Simulation summary

Task: estimate the rev-vdW-DF2 result for CdPbO₂ in P4mm, No. 99.
Answer: energy of formation -1.03 eV/atom

Q: What does PET-MAD-S 1.6 (machine-learned potential) give for PbHg₂Zn₃Se₆ in Cm, No. 8?
A: The energy of formation is -0.57 eV/atom.

Task: estimate the DFT (PBEsol) result for the (001) face of TiSe (titanium(II) selenide) in Pnma, No. 62 (9.3 Å film).
Answer: mean distance to the nearest neighbour 2.496 Å, distance between the film's outermost nuclei 8.243 Å and shortest distance between two atoms 2.446 Å

Q: What does RPBE give for chalcopyrite copper indium ditelluride?
A: The energy of formation is -0.26 eV/atom.
As measured, CuInTe2 (I-42d) has a formation enthalpy of -107.1 kJ/mol, or -0.2775 eV/atom.

Task: estimate the SevenNet-l3i5+D3(BJ) (machine-learned potential) result for In₆Te₂Se₃S in Cm, No. 8.
Answer: volume 26.9 Å³/atom

Task: estimate the vdW-DF-C09 result for a substitutional In impurity at the Ga site (InGa) (14-fold site) in Li₂RhPtGa₄ in R3̄m, No. 166 (under +2% of biaxial strain in the (0001) plane ({111} on the underlying cubic axes), 1 in 16).
Answer: density of states within about 0.4 eV of the Fermi level 0.328 states/eV per atom

Q: What does DFT (PBEsol) give for CaZnO2 in Cmmm?
A: The highest zone-centre vibration of the computed cell is 570.7 cm⁻¹.

Task: estimate the DFT (PBEsol) result for Be₂ZnCd₃Te₆ in P1, No. 1.
Answer: energy of formation -0.35 eV/atom

Q: What does DFT (PBE) give for a neutral vacancy (VMn) in Mn (elemental manganese) in Fm3̄m, No. 225 (27-atom cell)?
A: The density of states within about 0.4 eV of the Fermi level is 1.549 states/eV per atom, the spin polarisation near the Fermi level is 1.05 %, the net spin moment of the cell is 2.191 μB and the largest spin moment on one atom is 0.503 μB.

Q: What does DFT (PBEsol) give for the (112̄0) face of NbC (columbium carbide) in P6₃/mmc, No. 194 (6.2 Å film)?
A: The density of states within about 0.2 eV of the Fermi level is 0.447 states/eV per atom.

Task: estimate the LDA+SOC result for Na₃BS₃ (sodium orthothioborate) in C2/c, No. 15.
Answer: hole mass (harmonic mean over directions) 1.780 m_e

Q: What does PBE+D3(BJ) give for MoW₃S₈ in R3m, No. 160?
A: The mean electron mass is 0.57 m_e.